First-principles data

Compound & Space group & Case & Functional & Remark & Result \\
\hline
red copper oxide & - & interstitial H (H_i) diffusion, cuprite, 1+ charge state & RPA+ on r2SCAN's orbitals & r2SCAN's gap at that k-point is only 0.33 eV in one structure, and the RPA is unsure at small gaps; this method missed its lab check & migration barrier (in all three dimensions) 0.24 eV \\
monoclinic ordered Hf0.5Zr0.5O2 & Pc & interstitial In (In_i) diffusion, ordered ferroelectric, 3+ charge state & r²SCAN & r2SCAN's barrier changed by +0.40 eV from the smaller supercell to the larger, so it may not be converged in the cell's size & migration barrier (along [1 0 0]) 2.20 eV; upper bound on the migration barrier (within the (0 1 0) plane) 2.41 eV; upper bound on the migration barrier (in all three dimensions) 2.80 eV \\
cubic boron nitride & F-43m & interstitial Cu (Cu_i) diffusion, zinc-blende, 1+ charge state & HSE & - & migration barrier (in all three dimensions) 0.45 eV \\
gallium monoarsenide & - & interstitial B (B_i) diffusion, 1- charge state & HSE & - & migration barrier (in all three dimensions) 0.98 eV \\
HfO2 & - & H migration by the interstitial mechanism, polar orthorhombic, charge +1 & r²SCAN & this method missed its lab check & migration barrier (along [0 0 1]) 0.82 eV \\
titanium(IV) oxide & - & Ti vacancy diffusion, anatase, 4- charge state & r²SCAN & not checked against measurements & migration barrier (one hop, over the shortest distance, 3.05 Å) 1.89 eV \\
cubic elemental tantalum & Im-3m & V_Ta-mediated W_Ta diffusion, bcc & r²SCAN & - & migration barrier (in all three dimensions) 1.58 eV; top of the highest hop in which the guest moves 1.58 eV; activation energy of diffusion 4.52 eV; vacancy formation energy 3.05 eV; solute-vacancy binding energy (positive if they attract) 0.11 eV \\
GaSb & - & F migration by the interstitial mechanism, zinc-blende, charge -1 & RPA+ on HSE06's orbitals & not checked against measurements & migration barrier (in all three dimensions) 0.73 eV \\